Computed values

crystal, system, theory, remark, Ns↑ − Ns↓ in the atom's PAW sphere [electrons], p-projected spin density integrated over the atomic PAW sphere [electrons], net spin of d character in the atom's projector augmented-wave sphere [electrons]
amorphous InGaZnO4 of low density (5.24 g/cm³), "Zn atom (neighbours O at 1.96, 1.98 and 1.98 Å; nearest metal Zn at 2.94 Å; 1.77 Å from the defect) at an O vacancy (charge +1; the missing O was bonded to 2 Ga and 1 Zn; nearest metals Zn at 1.8 Å, Ga at 1.8 Å, Ga at 2.8 Å, Ga at 3.7 Å and In at 3.9 Å)", HSE06 on r2SCAN geometries, a learned potential made the glass; this form is never the stable one in HSE06, 0.021, 0.023, 0.011